a SeZr₂(100) slab (space group Pnnm) (top layer Se, then Zr) was studied in r2SCAN meta-GGA, where its E_surf equals 1.2 J/m².
Within r2SCAN meta-GGA, a BaPdPtSn₂(100) slab (space group P4/nmm) (top layer BaPdPtSn₂, then BaPdPtSn₂) is found to have an E_surf of 0.8 J/m².
The (110) surface of Ho2Pd2In (space group P4/mbm) (ending in half a plane of In over Ho) was studied in r2SCAN meta-GGA, where its E_surf equals 1.4 J/m².
The (111̄) face of distrontium divanadate (Sr₂V₂O₇) (space group C2/m) (top layer 2 O, then V) was studied in r2SCAN meta-GGA, where its E_surf equals 0.7 J/m².
a Cu₂GaInTe₄(101) slab (space group I4̄2m) (top layer a half-occupied layer of In, then Te) was studied in r2SCAN+rVV10, where its E_surf equals 0.7 J/m².
Within r2SCAN meta-GGA, the (110) surface of Ta2Ni3S8 (space group Pbam) (ending in Ni over S, S and Ta) is found to have an E_surf of 0.2 J/m².
a Hg₄Ni(100) slab (space group Im3̄m) (top layer a half-occupied layer of Hg, then Ni) was studied in r2SCAN meta-GGA, where its E_surf equals 0.8 J/m².
Within r2SCAN meta-GGA, the (101) face of sodium acid fluoride (NaHF₂) (space group Pnnm) (top layer F, then NaH) is found to have an E_surf of 0.2 J/m².
Within r2SCAN meta-GGA, a ThZn₄(101) slab (space group I4/mmm) (top layer Zn, then Zn and Th) is found to have an E_surf of 1.5 J/m².
a Ba₄O₁₀Sn₃(100) slab (space group I4/mmm) (top layer Ba4O10Sn3, then Ba4O10Sn3) was studied in r2SCAN meta-GGA, where its E_surf equals 1.1 J/m².
The (001) face of ferrous telluride (FeTe) (space group Cmme) (top layer Te, then 2 Fe) was studied in r2SCAN+rVV10, where its E_surf equals 0.2 J/m².
The (10-10) surface of BaTl2 (space group P63/mmc) (ending in half a plane of Ba over Tl) was studied in r2SCAN meta-GGA, where its E_surf equals 0.7 J/m².